{"compound": "bismuth scandium sulfide BiSc₆S₃", "space_group": "#11", "system": "(10-1) facet, outermost layer S, subsurface Sc (out of BiSc) and Sc", "method": "r2SCAN", "vacuum work function [eV]": 3.2}
{"compound": "titanium nickel carbide Ti₄NiC₂", "space_group": "#63", "system": "(130) facet, outermost layer TiNi, subsurface 2 Ti", "method": "r2SCAN", "vacuum work function [eV]": 4.1}